DFT results

We ran r²SCAN-D4//ωB97X-D3(BJ) on the gas-phase DEA pathway of (SiF3)2O with SiF3O⁻ as the ionic fragment and SiF3 as the neutral fragment (parent molecule: hexafluorodisiloxane) (remark: not checked against measurements) and found that its thermochemical reaction threshold ΔE(0 K) is 1.87 eV.
We ran r²SCAN+rVV10 on rescaled rev-vdW-DF2 geometries on P in place of one Ru atom in the top plane of the Ru(0001) surface (remark: the same calculation in rev-vdW-DF2 missed its lab check on pure metals) and found that its ΔE for host + PH3(g) → host with P in place of one Ru + 3/2 H2(g) + Ru(s) is -1.68 eV and its energy change on moving the impurity to this site from an equivalent site 4.2 Å below the surface is -2.12 eV.
We ran transition-state theory on r²SCAN+rVV10 on the reaction [C6H17N2Si]* + Mo(PhEt)2 → [C6H17N2Si]Mo(PhEt)* + PhEt (Mo(PhEt)2 = bis(ethylbenzene)molybdenum) at a full inhibitor layer of bis(dimethylamino)dimethylsilane (bound by SiMe2(NMe2)2 → SiC6H17N2* + ½ H2; 2.0 per nm²) on clean Mo(110) (surface cell area 1.54 nm², p = 10 Pa) (remark: not checked against measurements; an unconfirmed saddle; with estimated vibrations) and found that its log10 of the prefactor of the reaction from the adsorbed state in s⁻¹ at 250 °C is 12.5 and its lg(k/s⁻¹) for the reaction starting from the adsorbed state, 250 °C is -9.0.
We ran B2GP-PLYP-D3(BJ)//ωB97X-D3(BJ) on the gas-phase reaction e + RuCl2(CO)4 → RuCl(CO)4 + Cl⁺ + 2e (remark: not checked against measurements) and found that its thermochemical reaction threshold ΔE(0 K) is 15.94 eV.
We ran transition-state theory with Eckart tunneling on r²SCAN-D4//ωB97X-D3(BJ) on the gas-phase silylation reaction MoF5 + SiH4 → Mo(SiH3)F4 + HF (remark: not checked against measurements) and found that its base-10 logarithm of the limiting high-pressure rate constant k∞ in cm³ molecule⁻¹ s⁻¹ at 100 °C is -30.5, its base-10 logarithm of the limiting high-pressure rate constant k∞ in cm³ molecule⁻¹ s⁻¹ at 200 °C is -26.9, its base-10 logarithm of the limiting high-pressure rate constant k∞ in cm³ molecule⁻¹ s⁻¹ at 300 °C is -24.4 and its base-10 logarithm of the limiting high-pressure rate constant k∞ in cm³ molecule⁻¹ s⁻¹ at 400 °C is -22.7.
When the gas-phase dissociative ionization e⁻ + TeO → Te + O⁺ + 2 e⁻ is calculated with PBE0-D3(BJ)//ωB97X-D3(BJ) (remark: not checked against measurements), the thermochemical reaction threshold ΔE(0 K) is 17.51 eV.
When the •Si≡Si3 defect near the HfSiO4/Si(001) interface (0.6 Å into the Si from interface 1, the upper (001) face of Si against HfSiO4, total charge 0, reaction: Si• + H2 → Si-H + H) is calculated with r²SCAN (remark: one path at one site in one model; the released atom ends up bonded, not free; the products have a lower arrangement; the same calculation in HSE06 missed its lab check), the barrier height for the reverse reaction is 0.05 eV and the ΔE = E_final − E_initial is 0.99 eV.
When the loss of C2H5 from Al(N(CH3)2)(C2H5)* to give Al(N(CH3)2)* and C2H5* on the Al-terminated (110) surface of Al3Ti is calculated with harmonic transition-state theory on optB88-vdW//rev-vdW-DF2 (remark: the same calculation in rev-vdW-DF2 missed its lab check on barriers), the log10 of the rate constant of the forward reaction in s⁻¹ at 200 °C is 3.7, the log10 of the rate constant of the forward reaction in s⁻¹ at 300 °C is 5.5 and the log10 of the rate constant of the forward reaction in s⁻¹ at 400 °C is 6.8.
We ran optB88-vdW//r²SCAN+rVV10 on the reaction [C2H6N]* + Ru(EtCp)2 → EtCp* + [C2H6N]Ru(EtCp) (Ru(EtCp)2 = bis(ethylcyclopentadienyl)ruthenium) at a full inhibitor layer of bis(dimethylamino)dimethylsilane (bound by SiMe2(NMe2)2 → SiC4H12N* + C2H6N*; 1.3 per nm²) on clean W(110) (supercell area of 1.48 nm²) (remark: not checked against measurements; from a constrained structure, not a true saddle) and found that its saddle-point energy relative to the isolated reactants is 3.90 eV and its barrier height measured from the adsorbed state is 4.80 eV.
When the gas-phase reaction InH2(NEt2) → InH + HNEt2 is calculated with transition-state theory on ωB97M(2)//PBE0-D3(BJ) (remark: not checked against measurements), the common logarithm of the unimolecular rate coefficient in the high-pressure limit (s⁻¹), 200 °C is -8.8, the common logarithm of the unimolecular rate coefficient in the high-pressure limit (s⁻¹), 300 °C is -4.9 and the common logarithm of the unimolecular rate coefficient in the high-pressure limit (s⁻¹), 400 °C is -2.2.
We ran ωB97M-V//ωB97X-D3(BJ) on BCl(NH2)⁺ formation from gaseous BCl2(NH2)⁺ by neutral loss of Cl (remark: not checked against measurements) and found that its energy of dissociation at 0 K is 1.37 eV.
When a free-standing (001) film of 3 cation layers cut from rutile (P42/mnm) TiO2 (bare, held to its symmetry) is calculated with one-shot HSE06 on r²SCAN+rVV10 orbitals and geometries (remark: not checked against measurements; these methods wrongly put other TiO2 phases below rutile; keeps its phase only while its symmetry is held), the energy relative to bulk rutile (P42/mnm) is 1880.8 meV per cation.
When interstitial sodium atom at an I₂-type stacking fault on (0001) in hexagonal Al1 N1 [P63mc] (charge state +1) is calculated with PBEsol on r²SCAN geometries (remark: not checked against measurements), the minimum segregation energy over sites in the planar fault, for the side of the polar fault on which the defect has the lower energy, negative if bound to the fault is 1.304 eV and the minimum segregation energy over sites near the planar fault, for the side of the polar fault on which the defect has the lower energy, negative if bound to the fault is 0.012 eV.
When the reaction CH3CHC(O)CHCHCHCH* → CH3CHC(O)CHCHCHC* + H* on Rh(111) is calculated with harmonic transition-state theory on RPBE//rev-vdW-DF2, the log10 of the rate constant of the forward reaction in s⁻¹ at 200 °C is 9.8, the log10 of the rate constant of the forward reaction in s⁻¹ at 300 °C is 10.4, the log10 of the rate constant of the forward reaction in s⁻¹ at 400 °C is 10.9 and the log10(k_rev/s⁻¹) at 300 °C, per site at unit coverages is 8.6.
We ran transition-state theory on HSE06-D3(BJ)//r²SCAN+rVV10 on the reaction O-H* + HfCp(NMe2)3 → O-Hf(C5H5)(NMe2)2* + HNMe2 (HfCp(NMe2)3 = (cyclopentadienyl)tris(dimethylamido)hafnium) at a full inhibitor layer of 2,2,6,6-tetramethyl-3,5-heptanedione (enol) (bound by Hthd + OH* → C11H19O2* + H2O; 1.7 per nm²), less one molecule per cell, on amorphous HfO2 with 6.7 OH per nm² (1.19 nm² cell, gas at 10 Pa) (remark: not checked against measurements; one patch of a glass that a learned potential made; with estimated vibrations) and found that its activation energy for reaction out of the adsorbed state from the Arrhenius equation at 250 °C is 0.21 eV, its lg(k/s⁻¹) for the reaction starting from the adsorbed state, 250 °C is 9.0, its log10(k_rev/s⁻¹) at 250 °C is 10.5 and its log10 of the reaction probability per surface collision at 250 °C is 0.0.
When Ti(CH3)Cl adsorbed on Al-terminated γ-TiAl(110) is calculated with rev-vdW-DF2, the minimum Ti(ads)-Ti(surf) bond distance is 2.59 angstrom, the d(Ti_ads–Al_surf), shortest is 2.69 angstrom, the d(C_ads–Al_surf), shortest is 2.22 angstrom, the d(Cl_ads–Al_surf), shortest is 2.51 angstrom, the d(Ti–C) in the adsorbate is 2.15 angstrom and the max. C-H bond length (adsorbate) is 1.12 angstrom.